PBEsol+SOC gives tungsten triselenide (WSe3) in Pm-3m, no. 221 a density of states within about 0.2 eV of the Fermi energy of 0.755 states/eV per atom and a mean Fermi speed of 5.336 10⁵ m/s.

PW91 gives Ag2CuSn in Pmn2_1, no. 31 (P = 15 GPa) a density of states within about 0.2 eV of the Fermi energy of 0.226 states/eV per atom.

DFT (PBEsol) gives CTaW in P3m1, no. 156 a density of states within about 0.2 eV of the Fermi energy of 0.325 states/eV per atom, a mean Fermi speed of 6.763 10⁵ m/s, a Voigt–Reuss–Hill shear modulus of 174.7 GPa, a Hill Young's modulus E_H of 439.3 GPa, a single-crystal elastic constant C11 of 544.9 GPa and a single-crystal elastic constant C12 of 147.7 GPa.

DFT (PBE) gives K2O6WZr in P4/mmm, no. 123 a density of states within about 0.2 eV of the Fermi energy of 0.095 states/eV per atom.

DFT (PBE) gives Li2AuGe in F-43m (+1.6% uniaxial strain along [001], other dimensions held) a density of states within about 0.2 eV of the Fermi energy of 0.268 states/eV per atom, a mean Fermi speed of 9.426 10⁵ m/s, an E_strain of 0.824 meV per atom and a uniaxial stress (tension positive) of 1.159 GPa.

LAK predicts that Ag3Ca2Ga3 in Pm, no. 6 has a density of states within about 0.2 eV of the Fermi energy of 0.421 states/eV per atom.

DFT (PBEsol) gives SrCoOSe in Cmcm (on the lattice of BaCoOSe) a density of states within about 0.2 eV of the Fermi energy of 0.545 states/eV per atom, a degree of spin polarisation around E_F of -72.18 % and a maximum site-projected spin moment of 2.293 μ_B.

DFT (PBEsol) predicts that ordered Sn0.5Si1.5GeC in Pmm2, no. 25 (+3% equibiaxial strain in (001)) has a density of states within about 0.2 eV of the Fermi energy of 0.232 states/eV per atom, an E_strain of 15.88 meV per atom and an average of the two in-plane principal stresses (tension taken as positive) of 4.877 GPa.